* W2SnS5Te in Cm, #8: rVV10 Hill shear modulus 15.17 GPa, aggregate Young's modulus Y (VRH) 39.03 GPa, Hill-averaged Poisson ratio 0.286
* Cs2BiF6 in P-3m1: LDA (remark: doubtful: the average over energy may be far from the value at the Fermi level itself, and can even change the other way) density of states within about 0.2 eV of the Fermi energy 0.569 states/eV per atom